Simulation summary

According to r2SCAN, Co_{Ni} in Ba2IrNiO6 (Fm-3m) (1 in 4) (remark: doubtful: two programs disagree under PBEsol) has a substitution energy of -0.11 eV. At the r2SCAN level, Hg_{Ga} in MgGa2SnAs4 (I-42m) (1 in 10) shows a substitution energy of 1.61 eV. According to TM, In_{Sb} in famatinite-type Cu3SbSe4 (1 in 4) (remark: doubtful: it includes the strain energy of another functional's geometry) has a substitution energy of -1.06 eV. According to LDA, Pb_{Mo} in W4Mo (I4/m) (1 in 5) (remark: doubtful: it includes the strain energy of another functional's geometry) has a substitution energy of 3.12 eV.